DFT results

Mg2GaO2(BO3) [Pbam, #55] | r2SCAN | highest phonon frequency 1403 cm-1 | highest longitudinal phonon frequency at gamma 1403 cm-1 | mean phonon frequency 486 cm-1 | Debye temperature of the mean phonon frequency 933 K | widest phonon gap 236 cm-1 | zero point energy 90.5 meV/atom
Fe(AsF3)2(AsF6)2 [P21/c, #14] | r²SCAN+U+rVV10 | highest phonon frequency 776 cm-1 | highest longitudinal phonon frequency at gamma 776 cm-1 | mean phonon frequency 321 cm-1 | Debye temperature of the mean phonon frequency 617 K | widest phonon gap 22 cm-1 | zero point energy 59.8 meV/atom
RhSiTe3 [R-3, #148] | r²SCAN+rVV10 | highest phonon frequency 504 cm-1 | mean phonon frequency 172 cm-1 | Debye temperature of the mean phonon frequency 330 K | widest phonon gap 137 cm-1 | zero point energy 32.0 meV/atom | isochoric specific heat at 298 K 0.225 J/(g K)
FeCuSb [P4/nmm] | r2SCAN | highest phonon frequency 255 cm-1 | mean phonon frequency 146 cm-1 | Debye temperature of the mean phonon frequency 280 K | widest phonon gap 17 cm-1 | zero point energy 27.2 meV/atom | isochoric specific heat at 298 K 0.296 J/(g K)